Cmc21 Ag2GeS3(100) on P-421m BaS3(100)
functional: r2SCAN+rVV10 with HSE06 band edges
barrier height for holes going from Ag2GeS3 to BaS3: 0.17 eV
barrier height for electrons going from BaS3 to Ag2GeS3: -0.66 eV

P63mc InN(10-10) on P42/mnm MgF2(101)
functional: r2SCAN+rVV10 with HSE06 band edges
barrier height for holes going from InN to MgF2: 4.40 eV
barrier height for electrons going from MgF2 to InN: -4.55 eV

Na2Te(111)/rhombohedral Ga2O3(0001) junction
functional: r2SCAN+rVV10 with HSE06 band edges
barrier height for holes going from Na2Te to Ga2O3: 1.17 eV
barrier height for electrons going from Ga2O3 to Na2Te: -0.74 eV

Cmce Bi2TeO6(010) on Fm-3m Cs2PbCl6(100)
functional: r2SCAN+rVV10 with HSE06 band edges
barrier height for holes going from Bi2TeO6 to Cs2PbCl6: 0.64 eV
barrier height for electrons going from Cs2PbCl6 to Bi2TeO6: 1.19 eV